Relaxed structures from a DFT study of these cases:
- a 2-atom Re cluster on θ-TaN(0001), with a full layer of NH in the places of the next N
- a single Re adatom on θ-TaN(0001), with a full layer of NH in the places of the next N
- a 3-atom Re cluster on θ-TaN(0001), with a full layer of NH in the places of the next N
- a 4-atom Re cluster on θ-TaN(0001), with a full layer of NH in the places of the next N
- a 5-atom Re cluster on θ-TaN(0001), with a full layer of NH in the places of the next N
- a 6-atom Re cluster on θ-TaN(0001), with a full layer of NH in the places of the next N

They can include metastable forms and reference structures, such as a clean host or a free molecule. Learned potentials proposed many of the starting structures, and made any amorphous part.

A slab (H12N48Re4Ta48, net moment 0.4 μB), relaxed in PBEsol with the first 36 atoms held:
112
Lattice="10.1499 0 0 -5.0749 8.79 0 0 0 29.4" pbc="T T F"
Ta 0 0 2
Ta 5.075 0 2
Ta 2.537 1.465 2
Ta 7.612 1.465 2
Ta 0 2.93 2
Ta 5.075 2.93 2
Ta -2.538 4.395 2
Ta 2.537 4.395 2
Ta 0 5.86 2
Ta 5.075 5.86 2
Ta -2.538 7.325 2
Ta 2.537 7.325 2
N 3.383 0 3.44
N 8.458 0 3.44
N 0.846 1.465 3.44
N 5.921 1.465 3.44
N -1.692 2.93 3.44
N 3.383 2.93 3.44
N 0.846 4.395 3.44
N 5.921 4.395 3.44
N -1.692 5.86 3.44
N 3.383 5.86 3.44
N -4.229 7.325 3.44
N 0.846 7.325 3.44
Ta 0 0 4.88
Ta 5.075 0 4.88
Ta 2.537 1.465 4.88
Ta 7.612 1.465 4.88
Ta 0 2.93 4.88
Ta 5.075 2.93 4.88
Ta -2.538 4.395 4.88
Ta 2.537 4.395 4.88
Ta 0 5.86 4.88
Ta 5.075 5.86 4.88
Ta -2.538 7.325 4.88
Ta 2.537 7.325 4.88
N 8.456 0.002 6.311
N 0.843 1.467 6.307
N 5.922 1.468 6.314
N -1.694 2.932 6.315
N 3.385 2.932 6.314
N 0.848 4.394 6.312
N 5.92 4.395 6.317
N -1.694 5.856 6.312
N 3.387 5.86 6.314
N 0.849 7.324 6.307
N 5.917 7.321 6.312
N -1.693 8.789 6.306
Ta 5.076 -0.001 7.744
Ta 10.147 0.001 7.75
Ta 2.535 1.467 7.745
Ta -2.541 7.321 7.749
Ta 7.613 1.47 7.761
Ta -0.003 2.933 7.757
Ta 5.076 2.933 7.762
Ta 2.541 4.399 7.763
Ta 7.608 4.395 7.77
Ta 0.002 5.859 7.75
Ta 5.076 5.855 7.772
Ta 2.541 7.324 7.756
N -1.697 8.784 9.142
N 8.444 0.007 9.17
N 0.842 1.476 9.153
N 5.922 1.46 9.153
N -1.693 2.944 9.176
N 3.381 2.938 9.161
N 0.866 4.387 9.174
N 5.923 4.382 9.205
N -1.69 5.851 9.164
N 3.386 5.859 9.18
N 0.852 7.328 9.152
N 5.914 7.324 9.16
Ta -0.009 0.02 10.601
Ta 2.516 1.449 10.582
Ta 7.625 1.461 10.646
Ta 5.032 2.821 10.621
Ta 0.003 2.95 10.619
Ta 0.016 5.863 10.597
Ta -2.534 7.34 10.606
Ta 2.55 7.331 10.614
Ta -0.027 8.761 10.586
Ta -2.511 4.438 10.655
Ta 2.53 4.399 10.655
Ta 5.109 5.896 10.655
N 3.372 0.008 11.836
N 0.84 1.475 11.845
N -1.635 5.904 11.84
N -4.231 7.407 11.838
N 3.322 2.894 11.949
N 0.835 4.409 11.86
N 0.854 7.32 11.85
N 3.393 8.785 11.858
N 5.959 1.326 11.961
N 8.428 2.945 12.028
N 3.416 5.852 12.003
N 6.202 4.957 12.302
H 5.76 0.533 12.618
H 3.06 2.275 12.756
H -1.018 2.862 12.779
H 3.07 6.396 12.808
H 3.361 0.016 12.865
H 8.456 0.042 12.879
H 0.88 1.416 12.865
Re 6.5 2.986 12.902
H 0.88 4.417 12.88
H 6.63 5.668 12.905
H -1.556 5.865 12.858
H 0.796 7.249 12.869
H 5.836 7.436 12.858
Re 4.412 4.278 13.041
Re 4.98 2.126 14.582
Re 5.4 4.2 15.146

A slab (H12N48Re4Ta48), relaxed in PBEsol with the first 36 atoms held:
112
Lattice="10.1499 0 0 -5.0749 8.79 0 0 0 29.4" pbc="T T F"
Ta 0 0 2
Ta 5.075 0 2
Ta 2.537 1.465 2
Ta 7.612 1.465 2
Ta 0 2.93 2
Ta 5.075 2.93 2
Ta -2.538 4.395 2
Ta 2.537 4.395 2
Ta 0 5.86 2
Ta 5.075 5.86 2
Ta -2.538 7.325 2
Ta 2.537 7.325 2
N 3.383 0 3.44
N 8.458 0 3.44
N 0.846 1.465 3.44
N 5.921 1.465 3.44
N -1.692 2.93 3.44
N 3.383 2.93 3.44
N 0.846 4.395 3.44
N 5.921 4.395 3.44
N -1.692 5.86 3.44
N 3.383 5.86 3.44
N -4.229 7.325 3.44
N 0.846 7.325 3.44
Ta 0 0 4.88
Ta 5.075 0 4.88
Ta 2.537 1.465 4.88
Ta 7.612 1.465 4.88
Ta 0 2.93 4.88
Ta 5.075 2.93 4.88
Ta -2.538 4.395 4.88
Ta 2.537 4.395 4.88
Ta 0 5.86 4.88
Ta 5.075 5.86 4.88
Ta -2.538 7.325 4.88
Ta 2.537 7.325 4.88
N 8.459 0.002 6.315
N 0.843 1.464 6.309
N 5.923 1.461 6.316
N -1.691 2.928 6.309
N 3.384 2.933 6.309
N 0.849 4.399 6.315
N 5.918 4.396 6.309
N -1.689 5.862 6.31
N 3.384 5.859 6.315
N 0.843 7.325 6.316
N 5.915 7.324 6.315
N -1.69 8.789 6.309
Ta 2.537 1.465 7.742
Ta -2.538 4.395 7.742
Ta 2.541 7.319 7.746
Ta 10.146 0.001 7.765
Ta 7.616 1.466 7.765
Ta 0.004 2.935 7.752
Ta 5.079 2.922 7.754
Ta 2.543 4.395 7.766
Ta 0 5.864 7.765
Ta 5.072 5.855 7.766
Ta -2.544 7.324 7.751
Ta -0.003 8.788 7.765
N 8.462 0.014 9.156
N 5.931 1.447 9.173
N 0.833 1.471 9.158
N -1.674 2.926 9.152
N 3.395 2.941 9.16
N 0.857 4.411 9.184
N 5.905 4.39 9.16
N 3.395 5.84 9.168
N -1.69 5.874 9.158
N 0.832 7.329 9.156
N 5.901 7.323 9.184
N -1.698 8.772 9.152
Ta 2.506 7.379 10.543
Ta 2.541 1.464 10.562
Ta 5.099 2.888 10.601
Ta 0.027 2.961 10.598
Ta 7.611 4.392 10.563
Ta -2.579 7.316 10.598
Ta 0.011 0.047 10.681
Ta 7.675 1.5 10.685
Ta 2.571 4.379 10.669
Ta 5.072 5.823 10.669
Ta -0.046 5.874 10.681
Ta -0.061 8.753 10.685
N 3.295 0.021 11.836
N 0.926 1.519 11.827
N 3.396 2.851 11.823
N -1.666 3.017 11.836
N 5.982 4.344 11.823
N -1.778 5.817 11.827
N 5.931 1.447 11.99
N 0.843 4.403 12.002
N 5.915 7.331 12.003
N 8.847 0.533 12.44
N 3.701 5.311 12.386
N 0.19 7.255 12.44
Re 1.851 8.514 12.653
H 1 1.467 12.844
H 5.647 1.939 12.847
H 3.29 2.801 12.838
H 0.516 3.867 12.819
H 6.079 4.411 12.838
H -1.77 5.728 12.845
H -3.607 7.346 12.82
H 3.282 0.114 12.853
H -1.74 3.075 12.853
H 4.143 4.543 12.898
H 9.253 1.268 13.024
Re 1.813 6.051 12.956
H -0.65 7.271 13.024
Re 4.003 7.315 12.956
Re 2.691 7.058 14.82

A slab (H12N48Re4Ta48, net moment 0.7 μB), relaxed in PBEsol with the first 36 atoms held:
112
Lattice="10.1499 0 0 -5.0749 8.79 0 0 0 29.4" pbc="T T F"
Ta 0 0 2
Ta 5.075 0 2
Ta 2.537 1.465 2
Ta 7.612 1.465 2
Ta 0 2.93 2
Ta 5.075 2.93 2
Ta -2.538 4.395 2
Ta 2.537 4.395 2
Ta 0 5.86 2
Ta 5.075 5.86 2
Ta -2.538 7.325 2
Ta 2.537 7.325 2
N 3.383 0 3.44
N 8.458 0 3.44
N 0.846 1.465 3.44
N 5.921 1.465 3.44
N -1.692 2.93 3.44
N 3.383 2.93 3.44
N 0.846 4.395 3.44
N 5.921 4.395 3.44
N -1.692 5.86 3.44
N 3.383 5.86 3.44
N -4.229 7.325 3.44
N 0.846 7.325 3.44
Ta 0 0 4.88
Ta 5.075 0 4.88
Ta 2.537 1.465 4.88
Ta 7.612 1.465 4.88
Ta 0 2.93 4.88
Ta 5.075 2.93 4.88
Ta -2.538 4.395 4.88
Ta 2.537 4.395 4.88
Ta 0 5.86 4.88
Ta 5.075 5.86 4.88
Ta -2.538 7.325 4.88
Ta 2.537 7.325 4.88
N 8.456 0 6.317
N 0.839 1.469 6.317
N 5.923 1.459 6.309
N -1.687 2.927 6.32
N 3.381 2.929 6.305
N 0.839 4.395 6.318
N 5.925 4.396 6.305
N -1.686 5.86 6.317
N 3.381 5.864 6.31
N -4.23 7.33 6.31
N 0.843 7.321 6.32
N -1.691 8.788 6.312
Ta 2.533 1.462 7.744
Ta 5.077 2.926 7.728
Ta 2.535 4.397 7.738
Ta 5.075 5.865 7.738
Ta 10.144 0.007 7.763
Ta 7.611 1.464 7.764
Ta -0.001 2.934 7.782
Ta -2.531 4.393 7.754
Ta 0.003 5.856 7.782
Ta -2.536 7.324 7.754
Ta 2.532 7.328 7.766
Ta -0.001 8.783 7.762
N 3.387 2.917 9.112
N 5.933 4.397 9.135
N 3.392 5.877 9.133
N 3.385 0.004 9.163
N 0.832 1.479 9.184
N 5.909 1.453 9.156
N 8.457 2.926 9.191
N 0.852 4.398 9.202
N -1.686 5.858 9.182
N 0.842 7.312 9.201
N 5.913 7.33 9.161
N 3.367 8.784 9.193
Ta 2.608 4.408 10.544
Ta 10.125 0.012 10.632
Ta 2.515 1.433 10.583
Ta 5.122 2.927 10.552
Ta 7.604 4.401 10.61
Ta 5.121 5.882 10.583
Ta -2.543 7.339 10.607
Ta -0.01 8.773 10.643
Ta 7.566 1.452 10.655
Ta -0.064 2.952 10.717
Ta -0.054 5.847 10.711
Ta 2.539 7.324 10.661
N 3.48 2.829 11.78
N -4.223 7.352 11.844
N 8.453 0.003 11.883
N 3.402 0.067 11.922
N 5.842 1.462 11.941
N 8.366 2.906 11.883
N 5.842 4.42 11.931
N 3.52 5.827 11.895
N -1.773 5.896 11.874
N 0.842 1.464 12.008
N 0.853 7.285 12.054
N 0.245 4.357 12.493
H 6.563 4.304 12.667
H 0.662 0.89 12.846
H 8.345 2.8 12.899
Re 1.876 3.135 12.853
Re 1.861 5.549 12.877
H -1.8 5.97 12.892
H 5.835 7.207 12.853
H 0.639 7.889 12.864
H -1.943 8.579 12.871
H 3.345 8.768 12.904
H -0.581 4.37 13.105
Re 4.419 1.963 13.261
Re 4.146 4.426 13.283
H 4.795 3.146 14.497
H 4.683 5.461 14.48
H 3.899 1.089 14.622

A slab (H12N48Re4Ta48), relaxed in PBEsol with the first 36 atoms held:
112
Lattice="10.1499 0 0 -5.0749 8.79 0 0 0 29.4" pbc="T T F"
Ta 0 0 2
Ta 5.075 0 2
Ta 2.537 1.465 2
Ta 7.612 1.465 2
Ta 0 2.93 2
Ta 5.075 2.93 2
Ta -2.538 4.395 2
Ta 2.537 4.395 2
Ta 0 5.86 2
Ta 5.075 5.86 2
Ta -2.538 7.325 2
Ta 2.537 7.325 2
N 3.383 0 3.44
N 8.458 0 3.44
N 0.846 1.465 3.44
N 5.921 1.465 3.44
N -1.692 2.93 3.44
N 3.383 2.93 3.44
N 0.846 4.395 3.44
N 5.921 4.395 3.44
N -1.692 5.86 3.44
N 3.383 5.86 3.44
N -4.229 7.325 3.44
N 0.846 7.325 3.44
Ta 0 0 4.88
Ta 5.075 0 4.88
Ta 2.537 1.465 4.88
Ta 7.612 1.465 4.88
Ta 0 2.93 4.88
Ta 5.075 2.93 4.88
Ta -2.538 4.395 4.88
Ta 2.537 4.395 4.88
Ta 0 5.86 4.88
Ta 5.075 5.86 4.88
Ta -2.538 7.325 4.88
Ta 2.537 7.325 4.88
N 8.46 0.003 6.308
N 0.847 1.463 6.311
N 5.921 1.468 6.31
N -1.694 2.933 6.314
N 3.383 2.932 6.313
N 0.845 4.395 6.311
N 5.921 4.395 6.315
N -1.695 5.858 6.314
N 3.384 5.857 6.309
N -4.228 7.322 6.313
N 0.844 7.327 6.308
N -1.693 8.789 6.31
Ta 5.076 0.004 7.749
Ta -0.001 5.86 7.749
Ta 2.54 7.327 7.737
Ta 2.541 1.463 7.756
Ta 7.612 1.469 7.756
Ta 0.002 2.929 7.755
Ta 5.074 2.933 7.761
Ta 2.529 4.394 7.76
Ta 7.611 4.394 7.766
Ta 5.074 5.857 7.763
Ta -2.536 7.32 7.762
Ta -5.07 8.785 7.757
N 0.853 7.329 9.125
N 3.392 0.001 9.175
N 8.46 0.005 9.162
N 0.854 1.451 9.155
N 5.921 1.464 9.17
N 3.38 2.943 9.175
N 8.457 2.923 9.17
N 0.831 4.404 9.168
N 5.917 4.392 9.185
N -1.688 5.856 9.17
N 3.366 5.852 9.15
N -4.223 7.319 9.175
Ta 5.048 0.037 10.631
Ta 2.541 1.476 10.623
Ta 7.63 1.466 10.618
Ta 0.003 2.861 10.612
Ta 5.056 2.937 10.62
Ta 2.504 4.393 10.637
Ta -0.016 5.92 10.609
Ta -2.524 7.321 10.623
Ta 2.548 7.331 10.567
Ta -5.054 8.767 10.633
Ta 7.589 4.383 10.656
Ta 5.067 5.846 10.656
N 3.362 0.001 11.882
N 8.509 0.032 11.868
N 0.871 1.445 11.855
N 3.365 2.941 11.863
N 5.915 4.373 11.884
N 3.424 5.837 11.904
N -4.202 7.303 11.877
N 0.858 7.377 11.852
N 5.955 1.418 11.98
N -1.66 2.973 11.993
N -1.685 5.759 12.024
H 5.701 2.179 12.644
Re -0.257 4.41 12.666
H 3.267 0.068 12.9
H 0.839 1.451 12.874
H 8.227 2.474 12.86
H 3.346 2.964 12.886
H 5.861 4.454 12.901
H -2.045 6.238 12.862
H 5.912 7.315 12.899
Re 1.859 6.124 12.977
Re 0.908 8.684 13.523
Re 3.036 8.222 13.64
N 0.981 4.793 14.096
H 5.581 1.168 14.57
H 0.351 8.051 14.966
H 0.799 4.799 15.108
H 3.721 8.593 15.162

A slab (H12N48Re4Ta48, net moment 0.7 μB), relaxed in r2SCAN+rVV10 with the first 36 atoms held:
112
Lattice="10.1499 0 0 -5.0749 8.79 0 0 0 29.4" pbc="T T F"
Ta 0 0 2
Ta 5.075 0 2
Ta 2.537 1.465 2
Ta 7.612 1.465 2
Ta 0 2.93 2
Ta 5.075 2.93 2
Ta -2.538 4.395 2
Ta 2.537 4.395 2
Ta 0 5.86 2
Ta 5.075 5.86 2
Ta -2.538 7.325 2
Ta 2.537 7.325 2
N 3.383 0 3.44
N 8.458 0 3.44
N 0.846 1.465 3.44
N 5.921 1.465 3.44
N -1.692 2.93 3.44
N 3.383 2.93 3.44
N 0.846 4.395 3.44
N 5.921 4.395 3.44
N -1.692 5.86 3.44
N 3.383 5.86 3.44
N -4.229 7.325 3.44
N 0.846 7.325 3.44
Ta 0 0 4.88
Ta 5.075 0 4.88
Ta 2.537 1.465 4.88
Ta 7.612 1.465 4.88
Ta 0 2.93 4.88
Ta 5.075 2.93 4.88
Ta -2.538 4.395 4.88
Ta 2.537 4.395 4.88
Ta 0 5.86 4.88
Ta 5.075 5.86 4.88
Ta -2.538 7.325 4.88
Ta 2.537 7.325 4.88
N 3.383 0 6.314
N 8.458 0 6.317
N 0.846 1.465 6.314
N 5.921 1.466 6.316
N -1.693 2.931 6.315
N 3.383 2.929 6.318
N 0.846 4.396 6.316
N 5.921 4.394 6.316
N -1.692 5.861 6.318
N 3.382 5.859 6.315
N -4.229 7.325 6.314
N 0.846 7.324 6.316
Ta 0.003 0 7.768
Ta 5.075 0 7.765
Ta 2.535 1.462 7.769
Ta 7.615 1.466 7.769
Ta -0.001 2.93 7.767
Ta 5.073 2.928 7.77
Ta -2.539 4.398 7.771
Ta 2.535 4.393 7.771
Ta -0.001 5.862 7.77
Ta 5.075 5.86 7.768
Ta -2.539 7.328 7.769
Ta 2.54 7.325 7.769
N 3.388 0 9.175
N 8.472 0 9.18
N 0.842 1.462 9.172
N 5.922 1.457 9.179
N -1.687 2.937 9.18
N 3.376 2.92 9.183
N 0.837 4.392 9.182
N 5.911 4.399 9.182
N -1.698 5.87 9.183
N 3.388 5.854 9.18
N 0.847 7.333 9.179
N 5.917 7.328 9.173
Ta 5.103 0.001 10.627
Ta 10.136 0 10.646
Ta 2.543 1.468 10.649
Ta 7.628 1.452 10.641
Ta -0.01 2.934 10.628
Ta 5.051 2.929 10.648
Ta -2.534 4.422 10.647
Ta 2.541 4.369 10.647
Ta -0.023 5.862 10.647
Ta 5.063 5.854 10.63
Ta 2.553 7.339 10.642
Ta -2.533 7.322 10.65
N 8.451 0.001 11.878
N 5.932 1.484 11.873
N 3.387 2.933 11.882
N 8.445 2.931 11.872
N 0.851 4.399 11.877
N 5.927 4.391 11.878
N -1.685 5.856 11.881
N 3.369 5.859 11.874
N 0.856 7.307 11.874
N 3.395 -0.001 12.007
N 0.871 1.421 11.976
N -4.206 7.372 11.99
H -0.861 8.781 12.644
H 0.536 2.09 12.679
H 5.586 6.69 12.67
H 8.484 0.003 12.89
H 5.967 1.512 12.885
H 3.337 2.863 12.899
H 8.403 2.961 12.884
H 5.937 4.33 12.89
H 0.86 4.456 12.889
H 3.324 5.828 12.885
H -1.726 5.919 12.899
H 0.885 7.278 12.887
Re -3.224 8.771 13.31
Re 1.72 1.497 15.1
Re -3.24 7.26 15.102
Re 3.292 0.043 15.681

A slab (H12N48Re4Ta48), relaxed in RPBE with the first 36 atoms held:
112
Lattice="10.1499 0 0 -5.0749 8.79 0 0 0 29.4" pbc="T T F"
Ta 0 0 2
Ta 5.075 0 2
Ta 2.537 1.465 2
Ta 7.612 1.465 2
Ta 0 2.93 2
Ta 5.075 2.93 2
Ta -2.538 4.395 2
Ta 2.537 4.395 2
Ta 0 5.86 2
Ta 5.075 5.86 2
Ta -2.538 7.325 2
Ta 2.537 7.325 2
N 3.383 0 3.44
N 8.458 0 3.44
N 0.846 1.465 3.44
N 5.921 1.465 3.44
N -1.692 2.93 3.44
N 3.383 2.93 3.44
N 0.846 4.395 3.44
N 5.921 4.395 3.44
N -1.692 5.86 3.44
N 3.383 5.86 3.44
N -4.229 7.325 3.44
N 0.846 7.325 3.44
Ta 0 0 4.88
Ta 5.075 0 4.88
Ta 2.537 1.465 4.88
Ta 7.612 1.465 4.88
Ta 0 2.93 4.88
Ta 5.075 2.93 4.88
Ta -2.538 4.395 4.88
Ta 2.537 4.395 4.88
Ta 0 5.86 4.88
Ta 5.075 5.86 4.88
Ta -2.538 7.325 4.88
Ta 2.537 7.325 4.88
N 3.384 0 6.334
N 8.458 0 6.336
N 0.846 1.465 6.335
N 5.921 1.465 6.335
N -1.692 2.93 6.336
N 3.384 2.93 6.335
N 0.846 4.395 6.336
N 5.921 4.395 6.336
N -1.691 5.859 6.335
N 3.383 5.86 6.336
N -4.229 7.325 6.335
N 0.846 7.324 6.335
Ta 0 0 7.814
Ta 5.076 0 7.813
Ta 2.538 1.465 7.813
Ta 7.613 1.465 7.816
Ta 0 2.929 7.815
Ta 5.076 2.931 7.814
Ta -2.537 4.395 7.815
Ta 2.538 4.395 7.815
Ta 0.001 5.859 7.814
Ta 5.075 5.86 7.814
Ta -2.537 7.324 7.812
Ta 2.538 7.325 7.815
N 3.385 0 9.235
N 8.459 -0.001 9.241
N 0.848 1.464 9.238
N 5.92 1.465 9.239
N -1.69 2.93 9.241
N 3.384 2.929 9.239
N 0.847 4.394 9.241
N 5.922 4.396 9.24
N -1.691 5.86 9.238
N 3.384 5.86 9.241
N -4.228 7.326 9.238
N 0.845 7.325 9.239
Ta -0.001 -0.001 10.726
Ta 5.076 0 10.72
Ta 2.539 1.464 10.721
Ta 7.613 1.465 10.73
Ta 0.002 2.928 10.728
Ta 5.077 2.932 10.727
Ta -2.535 4.395 10.728
Ta 2.539 4.394 10.728
Ta 0.001 5.858 10.726
Ta 5.076 5.862 10.728
Ta -2.536 7.326 10.719
Ta 2.537 7.324 10.729
N 8.457 -0.001 11.984
N 0.849 1.464 11.977
N 5.919 1.465 11.981
N -1.69 2.93 11.985
N 3.386 2.928 11.98
N 0.847 4.394 11.983
N 5.923 4.396 11.983
N -1.69 5.862 11.979
N 3.384 5.86 11.984
N -4.225 7.325 11.976
N 0.844 7.325 11.981
N -1.689 8.789 11.971
H 0.888 1.431 12.998
H 5.896 1.45 12.999
H -1.686 2.931 13.002
H 3.374 2.891 12.999
H 0.844 4.395 13.001
H 5.923 4.398 13.001
H -1.708 5.902 12.999
H 3.391 5.86 13.002
H -4.184 7.349 12.998
H 0.817 7.337 12.999
H -1.706 8.787 12.993
H 3.417 8.787 13.003
Re -4.547 8.641 16.017
Re 2.117 1.448 16.13
Re -2.959 7.039 16.069
Re -1.37 8.636 16.176

A slab (H12N48Re4Ta48, net moment 5.3 μB), relaxed in r2SCAN+rVV10 with the first 36 atoms held:
112
Lattice="10.1499 0 0 -5.0749 8.79 0 0 0 29.4" pbc="T T F"
Ta 0 0 2
Ta 5.075 0 2
Ta 2.537 1.465 2
Ta 7.612 1.465 2
Ta 0 2.93 2
Ta 5.075 2.93 2
Ta -2.538 4.395 2
Ta 2.537 4.395 2
Ta 0 5.86 2
Ta 5.075 5.86 2
Ta -2.538 7.325 2
Ta 2.537 7.325 2
N 3.383 0 3.44
N 8.458 0 3.44
N 0.846 1.465 3.44
N 5.921 1.465 3.44
N -1.692 2.93 3.44
N 3.383 2.93 3.44
N 0.846 4.395 3.44
N 5.921 4.395 3.44
N -1.692 5.86 3.44
N 3.383 5.86 3.44
N -4.229 7.325 3.44
N 0.846 7.325 3.44
Ta 0 0 4.88
Ta 5.075 0 4.88
Ta 2.537 1.465 4.88
Ta 7.612 1.465 4.88
Ta 0 2.93 4.88
Ta 5.075 2.93 4.88
Ta -2.538 4.395 4.88
Ta 2.537 4.395 4.88
Ta 0 5.86 4.88
Ta 5.075 5.86 4.88
Ta -2.538 7.325 4.88
Ta 2.537 7.325 4.88
N 3.382 -0.001 6.312
N 8.456 0.002 6.317
N 0.844 1.468 6.313
N 5.922 1.468 6.32
N 3.385 2.933 6.32
N 8.456 2.932 6.321
N 0.848 4.395 6.318
N 5.92 4.394 6.323
N -1.693 5.856 6.318
N 3.387 5.86 6.32
N 0.849 7.324 6.313
N 5.918 7.321 6.317
Ta 5.077 0 7.755
Ta 10.148 0 7.76
Ta 2.536 1.467 7.756
Ta 7.613 1.469 7.773
Ta -0.003 2.933 7.769
Ta 5.076 2.934 7.776
Ta 2.541 4.398 7.775
Ta 7.608 4.394 7.782
Ta 0.001 5.859 7.762
Ta 5.076 5.855 7.783
Ta -2.541 7.321 7.76
Ta 2.541 7.324 7.768
N 8.444 0.007 9.185
N 0.845 1.476 9.169
N 5.923 1.463 9.176
N -1.696 2.944 9.197
N 3.382 2.938 9.182
N 0.864 4.388 9.19
N 5.921 4.381 9.229
N -1.691 5.851 9.179
N 3.39 5.858 9.198
N 0.853 7.328 9.168
N 5.914 7.322 9.174
N -1.697 8.785 9.16
Ta -0.007 0.02 10.62
Ta 2.516 1.443 10.606
Ta 0.001 2.95 10.644
Ta 0.017 5.864 10.622
Ta -2.532 7.341 10.624
Ta 2.554 7.331 10.638
Ta -0.025 8.758 10.608
Ta 7.63 1.456 10.668
Ta 5.027 2.813 10.653
Ta -2.51 4.446 10.682
Ta 2.525 4.401 10.674
Ta 5.11 5.903 10.681
N 3.377 0.005 11.863
N 0.837 1.474 11.872
N 0.833 4.408 11.887
N -1.633 5.91 11.866
N 0.857 7.318 11.877
N -4.224 7.416 11.861
N 3.399 8.782 11.884
N 5.976 1.316 12.002
N 3.3 2.916 11.992
N 8.424 2.948 12.067
N 3.423 5.839 12.05
N 6.189 4.957 12.338
H 5.826 0.525 12.647
H 2.907 2.303 12.718
H -1.05 2.869 12.828
H 3.046 6.378 12.831
H 8.475 0.02 12.897
H 0.845 1.4 12.883
Re 6.485 2.991 12.946
H 0.869 4.422 12.899
H 6.598 5.658 12.945
H -1.554 5.881 12.876
H 0.791 7.253 12.887
H -4.28 7.485 12.87
H -1.711 8.76 12.881
Re 4.409 4.253 13.096
Re 5.03 2.033 14.615
Re 5.336 4.121 15.218

A slab (H12N48Re4Ta48, net moment 1 μB), relaxed in RPBE with the first 36 atoms held:
112
Lattice="10.1499 0 0 -5.0749 8.79 0 0 0 29.4" pbc="T T F"
Ta 0 0 2
Ta 5.075 0 2
Ta 2.537 1.465 2
Ta 7.612 1.465 2
Ta 0 2.93 2
Ta 5.075 2.93 2
Ta -2.538 4.395 2
Ta 2.537 4.395 2
Ta 0 5.86 2
Ta 5.075 5.86 2
Ta -2.538 7.325 2
Ta 2.537 7.325 2
N 3.383 0 3.44
N 8.458 0 3.44
N 0.846 1.465 3.44
N 5.921 1.465 3.44
N -1.692 2.93 3.44
N 3.383 2.93 3.44
N 0.846 4.395 3.44
N 5.921 4.395 3.44
N -1.692 5.86 3.44
N 3.383 5.86 3.44
N -4.229 7.325 3.44
N 0.846 7.325 3.44
Ta 0 0 4.88
Ta 5.075 0 4.88
Ta 2.537 1.465 4.88
Ta 7.612 1.465 4.88
Ta 0 2.93 4.88
Ta 5.075 2.93 4.88
Ta -2.538 4.395 4.88
Ta 2.537 4.395 4.88
Ta 0 5.86 4.88
Ta 5.075 5.86 4.88
Ta -2.538 7.325 4.88
Ta 2.537 7.325 4.88
N 3.382 -0.001 6.333
N 8.456 0.002 6.339
N 0.844 1.467 6.334
N 5.922 1.468 6.341
N 3.386 2.932 6.342
N 8.456 2.932 6.342
N 0.848 4.394 6.339
N 5.92 4.394 6.344
N -1.693 5.856 6.339
N 3.387 5.86 6.341
N 0.849 7.324 6.334
N 5.918 7.321 6.339
Ta 5.076 0.001 7.799
Ta 10.147 0 7.804
Ta 2.537 1.467 7.8
Ta 7.612 1.47 7.818
Ta -0.002 2.933 7.812
Ta 5.076 2.934 7.821
Ta 2.542 4.399 7.82
Ta 7.608 4.394 7.827
Ta 0.001 5.859 7.805
Ta 5.075 5.855 7.828
Ta -2.541 7.32 7.803
Ta 2.54 7.324 7.812
N 0.845 1.475 9.233
N 5.92 1.465 9.241
N 3.384 2.937 9.248
N -1.692 5.85 9.246
N 0.853 7.329 9.233
N 5.913 7.32 9.242
N -1.696 8.785 9.224
N 8.443 0.008 9.252
N -1.696 2.944 9.259
N 0.866 4.386 9.256
N 5.921 4.382 9.288
N 3.389 5.858 9.264
Ta -0.009 0.019 10.705
Ta 2.517 1.448 10.69
Ta 0.001 2.95 10.727
Ta 0.017 5.861 10.703
Ta -2.534 7.338 10.709
Ta 2.553 7.33 10.722
Ta -0.024 8.763 10.695
Ta 7.624 1.464 10.761
Ta 5.034 2.829 10.752
Ta -2.518 4.436 10.775
Ta 2.534 4.396 10.77
Ta 5.111 5.89 10.777
N 3.373 0.004 11.967
N 0.837 1.475 11.976
N 0.832 4.408 11.994
N -1.63 5.909 11.971
N 0.857 7.316 11.981
N -4.225 7.416 11.967
N 3.397 8.783 11.991
N 5.97 1.32 12.122
N 3.316 2.908 12.113
N 8.418 2.947 12.191
N 3.42 5.844 12.167
N 6.197 4.954 12.477
H 5.784 0.525 12.758
H 2.983 2.281 12.864
H -1.035 2.863 12.938
H 3.057 6.405 12.943
H 8.474 0.027 13.009
H 0.856 1.411 12.993
H 0.858 4.421 13.011
H -1.546 5.889 12.985
H 0.797 7.239 12.996
H -4.285 7.479 12.982
H -1.716 8.775 12.989
Re 6.481 2.973 13.121
H 6.617 5.652 13.089
Re 4.41 4.275 13.272
Re 5.021 2.119 14.882
Re 5.309 4.252 15.43
